harmonic transition-state theory on RPBE//rev-vdW-DF2 run on splitting of CH2NH2* into co-products CH2* and NH2* on the (0001) face of ruthenium finished: log10 of the forward rate coefficient in s⁻¹ at 200 °C = 3.2, log10 of the forward rate coefficient in s⁻¹ at 300 °C = 5.2, log10 of the forward rate coefficient in s⁻¹ at 400 °C = 6.6, log10 kb (s⁻¹ per site, unit coverages) at 300 °C = 0.6
harmonic transition-state theory on RPBE//rev-vdW-DF2 run on the reaction H2O* → OH* + H* on Ir(211) finished: log10 of the forward rate coefficient in s⁻¹ at 200 °C = 6.8, log10 of the forward rate coefficient in s⁻¹ at 300 °C = 7.7, log10 of the forward rate coefficient in s⁻¹ at 400 °C = 8.3, log10 kb (s⁻¹ per site, unit coverages) at 300 °C = 2.4, base-10 logarithm of the reactive sticking coefficient at 300 °C = -5.1
harmonic transition-state theory on RPBE//rev-vdW-DF2 run on the reaction MoO(CH3)F3* + H* → MoOF3* + CH4* on Mo(110) (remark: only an estimate, as no saddle converged) finished: log10 of the forward rate constant in s⁻¹ at 200 °C, per site at unit coverages = 0.9, log10 of the forward rate constant in s⁻¹ at 300 °C, per site at unit coverages = 3.3, log10 of the forward rate constant in s⁻¹ at 400 °C, per site at unit coverages = 5.0, log10 kb (s⁻¹ per site, unit coverages) at 300 °C = -4.5
harmonic transition-state theory on rev-vdW-DF2 run on the reaction cyclo[C(CH)CCHCHCH]* → cyclo[C(C)CCHCHCH]* + H* on Al/Sc-terminated Al3Sc(111) (remark: this method missed its lab check on barriers) finished: log10 of the forward rate coefficient in s⁻¹ at 200 °C = 0.7, log10 of the forward rate coefficient in s⁻¹ at 300 °C = 3.0, log10 of the forward rate coefficient in s⁻¹ at 400 °C = 4.5, log10 kb (s⁻¹ per site, unit coverages) at 300 °C = 6.9
harmonic transition-state theory on rev-vdW-DF2 run on RhO(CH2CHCH2)(a) → Rh(CH2CHCH2)(a) + O(a) on the Rh(111) facet (remark: this method missed its lab check on barriers) finished: log10 of the forward rate coefficient in s⁻¹ at 200 °C = 11.1, log10 of the forward rate coefficient in s⁻¹ at 300 °C = 11.4, log10 of the forward rate coefficient in s⁻¹ at 400 °C = 11.6, log10 kb (s⁻¹ per site, unit coverages) at 300 °C = 10.9
harmonic transition-state theory on RPBE//rev-vdW-DF2 run on decomposition of adsorbed CH2CH to adsorbed CH2C and adsorbed H on the nitrogen-terminated (10-11) face of ε-TaN finished: log10 of the forward rate coefficient in s⁻¹ at 200 °C = 6.0, log10 of the forward rate coefficient in s⁻¹ at 300 °C = 7.4, log10 of the forward rate coefficient in s⁻¹ at 400 °C = 8.4, log10 kb (s⁻¹ per site, unit coverages) at 300 °C = 1.3
harmonic transition-state theory on r²SCAN+rVV10//rev-vdW-DF2 run on I atom transfer from adsorbed SiI2CH3 to the Si-terminated Mo3Si(110) surface, leaving SiICH3* (remark: the same calculation in rev-vdW-DF2 missed its lab check on barriers) finished: log10 of the forward rate coefficient in s⁻¹ at 200 °C = 10.9, log10 of the forward rate coefficient in s⁻¹ at 300 °C = 11.2, log10 of the forward rate coefficient in s⁻¹ at 400 °C = 11.5, log10 kb (s⁻¹ per site, unit coverages) at 300 °C = 10.7
harmonic transition-state theory on r²SCAN+rVV10//rev-vdW-DF2 run on CH3CN* + O* → CH2CN* + OH* on Ni(111) (remark: the same calculation in rev-vdW-DF2 missed its lab check on barriers) finished: log10 of the forward rate constant in s⁻¹ at 200 °C, per site at unit coverages = 1.1, log10 of the forward rate constant in s⁻¹ at 300 °C, per site at unit coverages = 3.2, log10 of the forward rate constant in s⁻¹ at 400 °C, per site at unit coverages = 4.6, log10 kb (s⁻¹ per site, unit coverages) at 300 °C = 5.6
harmonic transition-state theory on rev-vdW-DF2 run on SiCl2* → SiCl* + Cl* on C49 TiSi2(021) (Si-terminated, a < c < b setting) (remark: this method missed its lab check on barriers) finished: log10 of the forward rate coefficient in s⁻¹ at 200 °C = 8.2, log10 of the forward rate coefficient in s⁻¹ at 300 °C = 9.0, log10 of the forward rate coefficient in s⁻¹ at 400 °C = 9.5, log10 kb (s⁻¹ per site, unit coverages) at 300 °C = 2.8, base-10 logarithm of the reactive sticking coefficient at 300 °C = 0.0
harmonic transition-state theory on optB88-vdW//rev-vdW-DF2 run on the reaction Al(CH3)2Cl2* → Al(CH3)2Cl* + Cl* on Al/Ir-terminated IrAl(110) (remark: the same calculation in rev-vdW-DF2 missed its lab check on barriers) finished: log10 of the forward rate coefficient in s⁻¹ at 200 °C = 10.2, log10 of the forward rate coefficient in s⁻¹ at 300 °C = 10.6, log10 of the forward rate coefficient in s⁻¹ at 400 °C = 10.9, log10 kb (s⁻¹ per site, unit coverages) at 300 °C = 4.4
harmonic transition-state theory on optB88-vdW//rev-vdW-DF2 run on the reaction (CH3)2NNH2* → N(CH3)2* + NH2* on W(110) (remark: the same calculation in rev-vdW-DF2 missed its lab check on barriers) finished: log10 of the forward rate coefficient in s⁻¹ at 200 °C = 11.4, log10 of the forward rate coefficient in s⁻¹ at 300 °C = 11.7, log10 of the forward rate coefficient in s⁻¹ at 400 °C = 12.0, log10 kb (s⁻¹ per site, unit coverages) at 300 °C = -10.6, base-10 logarithm of the reactive sticking coefficient at 300 °C = 0.0
harmonic transition-state theory on optB88-vdW//rev-vdW-DF2 run on the reaction Ti(NH3)I* → TiI* + NH3* on N/Ti-terminated TiN(100) (remark: the same calculation in rev-vdW-DF2 missed its lab check on barriers) finished: log10 of the forward rate coefficient in s⁻¹ at 200 °C = 7.0, log10 of the forward rate coefficient in s⁻¹ at 300 °C = 7.9, log10 of the forward rate coefficient in s⁻¹ at 400 °C = 8.6, log10 kb (s⁻¹ per site, unit coverages) at 300 °C = 10.8
harmonic transition-state theory on RPBE//rev-vdW-DF2 run on reaction Mo(N(CH3)2)(NH3)* → Mo(HN(CH3)2)(NH2)* on Mo/N-terminated β-Mo2N(001) finished: log10 of the forward rate coefficient in s⁻¹ at 200 °C = 3.4, log10 of the forward rate coefficient in s⁻¹ at 300 °C = 5.2, log10 of the forward rate coefficient in s⁻¹ at 400 °C = 6.6, lg(k_rev/s⁻¹) at 300 °C = 2.6
harmonic transition-state theory on optB88-vdW//rev-vdW-DF2 run on fragmentation of adsorbed SiH3SiH2SiH2 into SiH2SiH2 and SiH3 adspecies on Si-terminated NiSi2(111) (remark: the same calculation in rev-vdW-DF2 missed its lab check on barriers) finished: log10 of the forward rate coefficient in s⁻¹ at 200 °C = 2.4, log10 of the forward rate coefficient in s⁻¹ at 300 °C = 4.1, log10 of the forward rate coefficient in s⁻¹ at 400 °C = 5.3, log10 kb (s⁻¹ per site, unit coverages) at 300 °C = -3.0
harmonic transition-state theory on r²SCAN+rVV10//rev-vdW-DF2 run on the reaction CH3C(CH)NCCH3* → CH3C(CH)N* + CH3C* on Si-terminated CoSi2(111) (remark: the same calculation in rev-vdW-DF2 missed its lab check on barriers) finished: log10 of the forward rate coefficient in s⁻¹ at 200 °C = 3.8, log10 of the forward rate coefficient in s⁻¹ at 300 °C = 5.5, log10 of the forward rate coefficient in s⁻¹ at 400 °C = 6.7, log10 kb (s⁻¹ per site, unit coverages) at 300 °C = 5.2
harmonic transition-state theory on r²SCAN+rVV10//rev-vdW-DF2 run on decomposition of chemisorbed or physisorbed CH3OH to surface-bound CH3O and H on Al/Rh-terminated RhAl(110) (remark: the same calculation in rev-vdW-DF2 missed its lab check on barriers) finished: log10 of the forward rate coefficient in s⁻¹ at 200 °C = 8.6, log10 of the forward rate coefficient in s⁻¹ at 300 °C = 9.3, log10 of the forward rate coefficient in s⁻¹ at 400 °C = 9.8, log10 kb (s⁻¹ per site, unit coverages) at 300 °C = 1.8, base-10 logarithm of the reactive sticking coefficient at 300 °C = -0.5